| Crystal | Symmetry | System | Method | Remark | Result |
|---|---|---|---|---|---|
| RbFeTe₂ | C2/c | -1.5% (100) biaxial strain | DFT (PBE) | - | net magnetic moment μ 0.0 Bohr magnetons per atom |
| thallium gallium telluride | P4/mmm | - | MACE-MPA-0 (machine-learned potential) | - | K0 31 GPa |
| Cu6GeGa | Pmm2 | on the lattice of Cu6SnGa | DFT (PBE) | - | electronic density of states near the Fermi level (within about 0.2 eV) 0.293 states/eV per atom |
| GST124 | R3m | - | rev-vdW-DF2 | - | volume 31 Å³ per atom |
| GeSc₂Se₂Te₂ | I4̄m2 | +0.8% (001) biaxial strain | HSE06 hybrid DFT | doubtful: the step to a band edge, which was taken from another method's bands, may not hold here | calculated band gap 0.7 eV |
| ordered SrHf₀.₅Zr₀.₅O₃ | I4/m | - | DFT (PBE) | - | calculated min. direct gap 3.886 eV |
| La₂FeAlO₆ | P4/mmm | - | PET-OMat-S (machine-learned potential) | - | lowest ω_opt(Γ) (< 0 if imaginary) 73.88 cm-1 |
| ordered In₀.₅Ga₀.₅AlO₃ | R3 | - | DFT (PBEsol) | - | heat of formation -2.4 eV/atom |